| Formula | Symmetry | Case | Theory | Surface energy [J/m²] |
|---|---|---|---|---|
| WCrNi2O8 | Pmmn, No. 59 | (211) slab | r²SCAN | 0.6 |